DFT results

| Formula | Symmetry | System | measured | Method | Remark | ΔHf [eV atom⁻¹] |
|---|---|---|---|---|---|---|
| ordered K1.5Na0.5TeO4 | P-3m1 | - | - | r2SCAN | - | -1.51 |
| CsRbNa2Be2F8 | P3 | - | - | PBEsol+D3(BJ) | - | -3.01 |
| ScGe2NbO8 | I-4m2 | - | - | MACE-MPA-0+D3(BJ) (machine-learned potential) | - | -2.45 |
| MoB4 | Immm | - | - | PBEsol | - | -0.21 |
| Hf2ZrSi3N8 | P1 | - | - | r2SCAN | doubtful: it includes the strain energy of another functional's geometry | -1.31 |
| Zr2N | P4_2/mnm | - | - | LDA | doubtful: it includes the strain energy of another functional's geometry | -1.68 |
| Sc2Ge2Se5 | P-3m1 | - | - | PET-MAD-S 1.6 (machine-learned potential) | doubtful: it includes the strain energy of another functional's geometry | -1.10 |
| ordered Sn0.375Si0.5Ge0.125 | Cm | - | - | r2SCAN | - | 0.21 |
| Ga6TeSe5 | Cm | two-dimensional crystal, 1L nanosheet | - | r²SCAN+D3(BJ) | - | -0.57 |
| IrO2 | P42/mnm | - | formation enthalpy -240.16 kJ/mol, or -0.8297 eV/atom (298 K) | PBE | doubtful: it includes the strain energy of another functional's geometry | -0.78 |
| alpha-cristobalite-like carbon dioxide | - | - | - | r2SCAN | - | -0.91 |
| AuGaPAs | R3m | - | - | PBE | - | -0.07 |
| rock-salt ZrN | Fm-3m | - | formation enthalpy -365.3 kJ/mol (298.15 K) | PBEsol | doubtful: it includes the strain energy of another functional's geometry | -1.97 |
| wurtzite InAs | P63mc | - | InAs (cubic, F-43m): formation enthalpy -58 kJ/mol | PBEsol+D3 | - | -0.21 |
| W2GeSi3 | Amm2 | - | - | PET-OMAD-S (machine-learned potential) | - | -0.32 |
| Zr3VN4 | Cmmm | - | - | PBE | doubtful: it includes the strain energy of another functional's geometry | -1.51 |
| NbWMoS6 | Cm | sheet, 1 layer | - | PBEsol | doubtful: it includes the strain energy of another functional's geometry | -0.98 |
| MnAs (manganese monoarsenide) | Pnma | - | MnAs (P63/mmc): formation enthalpy -59 kJ/mol (single crystal, 298.15 K) | PBE | doubtful: it includes the strain energy of another functional's geometry | -0.17 |
| Lu2Zn17 | R-3m | - | - | LAK | doubtful: it includes the strain energy of another functional's geometry | -0.20 |
| NbS2Br2 | C2/m | - | - | PET-OMAD-S+D3(BJ) (machine-learned potential) | - | -1.11 |
| TaAsO5 | C2/c | - | - | r2SCAN | - | -2.24 |
| Ba4Mg2P3Cl3 | C2/m | - | - | WC | doubtful: it includes the strain energy of another functional's geometry | -1.39 |
| ordered Sn0.625Si0.375 | P-43m | - | - | r2SCAN | - | 0.14 |
| LiAuI4 | P21/c | - | - | r²SCAN+D3(BJ) | - | -0.76 |